Simulation summary

We ran r2SCAN meta-GGA on Lu4NiGa12 (#229) and found that its Drude plasma energy ħΩ_p is 3.27 eV, its vF,rms is 6.45 ×10⁵ m/s and its λ × ρ0 is 32.2 ×10⁻¹⁶ Ω m².

We ran r2SCAN meta-GGA on ZrTi2Au (#131) and found that its Drude plasma energy ħΩ_p is 2.43 eV, its vF,rms is 2.23 ×10⁵ m/s, its λ × ρ0 is 20.5 ×10⁻¹⁶ Ω m², its plasma frequency along the direction where it is lowest is 2.20 eV, its plasma frequency along the direction where it is highest is 2.84 eV and its electrical resistivity times electron mean free path (ρ·λ) for transport along the best axis is 16.2 ×10⁻¹⁶ Ω m².

We ran r2SCAN meta-GGA on Li3Pd4Ga2 (#164) and found that its Drude plasma energy ħΩ_p is 6.08 eV, its vF,rms is 8.85 ×10⁵ m/s, its λ × ρ0 is 12.3 ×10⁻¹⁶ Ω m², its plasma frequency along the direction where it is lowest is 5.37 eV, its plasma frequency along the direction where it is highest is 6.40 eV and its electrical resistivity times electron mean free path (ρ·λ) for transport along the best axis is 11.3 ×10⁻¹⁶ Ω m².

We ran r2SCAN meta-GGA on Sr2Ag4In3Ga (#115) and found that its Drude plasma energy ħΩ_p is 5.51 eV, its vF,rms is 7.44 ×10⁵ m/s, its λ × ρ0 is 12.6 ×10⁻¹⁶ Ω m², its plasma frequency along the direction where it is lowest is 4.21 eV, its plasma frequency along the direction where it is highest is 6.05 eV and its electrical resistivity times electron mean free path (ρ·λ) for transport along the best axis is 10.3 ×10⁻¹⁶ Ω m².

We ran r2SCAN meta-GGA on Fe3Rh2Pt (#123) and found that its Drude plasma energy ħΩ_p is 3.83 eV, its vF,rms is 3.87 ×10⁵ m/s, its λ × ρ0 is 13.7 ×10⁻¹⁶ Ω m², its plasma frequency along the direction where it is lowest is 2.96 eV, its plasma frequency along the direction where it is highest is 5.14 eV and its electrical resistivity times electron mean free path (ρ·λ) for transport along the best axis is 7.26 ×10⁻¹⁶ Ω m².

When Rb2NiRh3F12 (#166) is calculated with r2SCAN+U, the Drude plasma energy ħΩ_p is 0.73 eV, the vF,rms is 1.02 ×10⁵ m/s, the λ × ρ0 is 108 ×10⁻¹⁶ Ω m², the plasma frequency along the direction where it is lowest is 0.01 eV, the plasma frequency along the direction where it is highest is 0.90 eV and the electrical resistivity times electron mean free path (ρ·λ) for transport along the best axis is 71.7 ×10⁻¹⁶ Ω m².

When Ta2PtS5 (#63) is calculated with r2SCAN+rVV10, the Drude plasma energy ħΩ_p is 0.57 eV, the vF,rms is 1.60 ×10⁵ m/s, the λ × ρ0 is 271 ×10⁻¹⁶ Ω m², the plasma frequency along the direction where it is lowest is 0.14 eV, the plasma frequency along the direction where it is highest is 0.89 eV and the electrical resistivity times electron mean free path (ρ·λ) for transport along the best axis is 118 ×10⁻¹⁶ Ω m².

When Fe3Pd (#123) is calculated with r2SCAN meta-GGA, the Drude plasma energy ħΩ_p is 5.88 eV, the vF,rms is 4.76 ×10⁵ m/s, the λ × ρ0 is 9.48 ×10⁻¹⁶ Ω m², the plasma frequency along the direction where it is lowest is 5.78 eV, the plasma frequency along the direction where it is highest is 6.08 eV and the electrical resistivity times electron mean free path (ρ·λ) for transport along the best axis is 8.97 ×10⁻¹⁶ Ω m².

When NiPtBi4 (#14) is calculated with r2SCAN+rVV10, the Drude plasma energy ħΩ_p is 3.28 eV, the vF,rms is 5.55 ×10⁵ m/s, the λ × ρ0 is 27.2 ×10⁻¹⁶ Ω m², the plasma frequency along the direction where it is lowest is 3.21 eV, the plasma frequency along the direction where it is highest is 3.34 eV and the electrical resistivity times electron mean free path (ρ·λ) for transport along the best axis is 26.6 ×10⁻¹⁶ Ω m².

When Sc6MnGa5 (#71) is calculated with r2SCAN meta-GGA, the Drude plasma energy ħΩ_p is 3.10 eV, the vF,rms is 3.24 ×10⁵ m/s, the λ × ρ0 is 19.2 ×10⁻¹⁶ Ω m², the plasma frequency along the direction where it is lowest is 2.91 eV, the plasma frequency along the direction where it is highest is 3.20 eV and the electrical resistivity times electron mean free path (ρ·λ) for transport along the best axis is 17.5 ×10⁻¹⁶ Ω m².

When Mn2RuSn (#119) is calculated with r2SCAN meta-GGA, the Drude plasma energy ħΩ_p is 3.37 eV, the vF,rms is 4.47 ×10⁵ m/s, the λ × ρ0 is 21.1 ×10⁻¹⁶ Ω m², the plasma frequency along the direction where it is lowest is 3.24 eV, the plasma frequency along the direction where it is highest is 3.62 eV and the electrical resistivity times electron mean free path (ρ·λ) for transport along the best axis is 17.8 ×10⁻¹⁶ Ω m².

We ran r2SCAN meta-GGA on SrMg4 (#87) and found that its Drude plasma energy ħΩ_p is 4.87 eV, its vF,rms is 7.78 ×10⁵ m/s, its λ × ρ0 is 16.8 ×10⁻¹⁶ Ω m², its plasma frequency along the direction where it is lowest is 4.61 eV, its plasma frequency along the direction where it is highest is 5.00 eV and its electrical resistivity times electron mean free path (ρ·λ) for transport along the best axis is 16.4 ×10⁻¹⁶ Ω m².

We ran r2SCAN meta-GGA on ZrTiAuN (#63) and found that its Drude plasma energy ħΩ_p is 3.02 eV, its vF,rms is 4.03 ×10⁵ m/s, its λ × ρ0 is 24.3 ×10⁻¹⁶ Ω m², its plasma frequency along the direction where it is lowest is 2.45 eV, its plasma frequency along the direction where it is highest is 3.66 eV and its electrical resistivity times electron mean free path (ρ·λ) for transport along the best axis is 17.7 ×10⁻¹⁶ Ω m².

When Ca3RhPd2 (#65) is calculated with r2SCAN meta-GGA, the Drude plasma energy ħΩ_p is 4.11 eV, the vF,rms is 6.00 ×10⁵ m/s, the λ × ρ0 is 19.0 ×10⁻¹⁶ Ω m², the plasma frequency along the direction where it is lowest is 3.82 eV, the plasma frequency along the direction where it is highest is 4.61 eV and the electrical resistivity times electron mean free path (ρ·λ) for transport along the best axis is 14.3 ×10⁻¹⁶ Ω m².

When Sc5MnCu4 (#123) is calculated with r2SCAN meta-GGA, the Drude plasma energy ħΩ_p is 3.58 eV, the vF,rms is 3.71 ×10⁵ m/s, the λ × ρ0 is 15.7 ×10⁻¹⁶ Ω m², the plasma frequency along the direction where it is lowest is 1.83 eV, the plasma frequency along the direction where it is highest is 4.19 eV and the electrical resistivity times electron mean free path (ρ·λ) for transport along the best axis is 11.8 ×10⁻¹⁶ Ω m².

We ran r2SCAN meta-GGA on MgZrCuAg (F-43m) and found that its Drude plasma energy ħΩ_p is 4.31 eV, its vF,rms is 5.50 ×10⁵ m/s and its λ × ρ0 is 15.2 ×10⁻¹⁶ Ω m².